Cs$_{2}$SrNb$_{6}$Cl$_{18}$ [R-3, no. 148]; r2SCAN+rVV10; calculated VBM–CBM gap: 1.20 eV
Hf$_{2}$TiNi$_{2}$Pt$_{2}$As$_{4}$ [Pm, no. 6]; r2SCAN meta-GGA; 44 component of the elastic stiffness tensor in Voigt notation: 71.8 GPa; 55 component of the elastic stiffness tensor in Voigt notation: 49.4 GPa; 66 component of the elastic stiffness tensor in Voigt notation: 59.0 GPa; 15 component of the elastic stiffness tensor in Voigt notation: 13.0 GPa; 25 component of the elastic stiffness tensor in Voigt notation: 13.1 GPa; 35 component of the elastic stiffness tensor in Voigt notation: 22.0 GPa
ScZr$_{2}$Al [I-4m2, no. 119]; r2SCAN meta-GGA; G: 49.4 GPa; tensile modulus: 125 GPa; Poisson's ratio: 0.26; crystal density: 5.00 g/cm3; bulk modulus: 87.5 GPa; A^U: 0.62
Ag$_{2}$CrO$_{2}$(PO$_{4}$) [C2/m, no. 12]; r2SCAN+U; crystal density: 5.37 g/cm3